{"compound": "zinc-blende GaAs", "space_group": "F-43m", "system": "Mg on Ga's site next to N on As's site, charge -1, atom: Mg with 1 N at 2.12 Å and 3 As at 2.62 Å, part of the defect", "method": "r2SCAN ΔSCF", "remark": "such values missed their lab check, which had only other elements; one k-point can split like atoms by about 0.3 eV; the frozen core may make Mg's shifts 10 to 20% too large", "Mg 2p BE shift referenced to the magnesium-on-gallium defect with charge -1 [eV]": 0.65, "initial-state term of ΔEB(Mg 2p) (reference: Mg on the Ga site, defect charge -1) [eV]": 0.47, "final-state contribution to the Mg 2p core-level shift relative to Mg on the Ga site in charge state -1 [eV]": 0.18}
{"compound": "cubic diamond (carbon)", "system": "B_C–Mg_C complex, charge -1, atom: Mg with 12 C at 1.86 to 2.58 Å and 1 B at 1.90 Å, part of the defect", "method": "r2SCAN ΔSCF", "remark": "such values missed their lab check, which had only other elements; one k-point can split like atoms by about 0.3 eV; the frozen core may make Mg's shifts 10 to 20% too large", "Mg 2p BE shift referenced to the magnesium-on-carbon defect with charge -2 [eV]": 2.50, "initial-state term of ΔEB(Mg 2p) (reference: Mg on the C site, defect charge -2) [eV]": 2.40, "final-state contribution to the Mg 2p core-level shift relative to Mg on the C site in charge state -2 [eV]": 0.10}
{"compound": "bixbyite indium(III) oxide", "space_group": "Ia-3, no. 206", "system": "Mg_In–W_In complex, charge +2, on the In site with 6 O at 2.18 Å and the In site with 6 O at 2.13 to 2.23 Å, atom: Mg with 6 O at 2.04 to 2.51 Å, part of the defect", "method": "r2SCAN ΔSCF", "remark": "such values missed their lab check, which had only other elements; the frozen core may make Mg's shifts 10 to 20% too large", "Mg 2p BE shift referenced to the magnesium-on-indium defect with charge -1 [eV]": 1.30, "initial-state term of ΔEB(Mg 2p) (reference: Mg on the In site, defect charge -1) [eV]": 1.29, "final-state contribution to the Mg 2p core-level shift relative to Mg on the In site in charge state -1 [eV]": 0.01}
{"compound": "gallium(III) phosphide", "system": "Mg_Ga–V_P complex, charge +2, atom: Mg with 3 P at 2.41 Å, part of the defect", "method": "PBEsol ΔSCF on r2SCAN geometries", "remark": "such values missed their lab check, which had only other elements; one k-point can split like atoms by about 0.3 eV; the frozen core may make Mg's shifts 10 to 20% too large", "Mg 2p BE shift referenced to the magnesium-on-gallium defect with charge -1 [eV]": 1.60}
{"compound": "magnesia", "system": "Li_Mg defect, charge -1, atom: Mg with 6 O at 2.04 to 2.11 Å, 4.2 Å from the defect", "method": "r2SCAN ΔSCF", "remark": "such values missed their lab check, which had only other elements; the frozen core may make Mg's shifts 10 to 20% too large", "ΔBE(Mg 2p) vs. defect-free bulk [eV]": -0.46, "initial-state contribution to the Mg 2p core-level shift relative to the perfect crystal [eV]": -0.45, "screening contribution to the Mg 2p binding-energy shift with respect to the pristine crystal [eV]": -0.01}
{"compound": "bixbyite scandia", "system": "Mg_Sc–N_O complex, charge 0, on the Sc site with 6 O at 2.08 to 2.16 Å, atom: Mg with 5 O at 1.97 to 2.14 Å, part of the defect", "method": "r2SCAN ΔSCF", "remark": "such values missed their lab check, which had only other elements; the frozen core may make Mg's shifts 10 to 20% too large", "Mg 2p BE shift referenced to the magnesium-on-scandium defect with charge -1 [eV]": 0.20, "initial-state term of ΔEB(Mg 2p) (reference: Mg on the Sc site, defect charge -1) [eV]": 0.23, "final-state contribution to the Mg 2p core-level shift relative to Mg on the Sc site in charge state -1 [eV]": -0.03}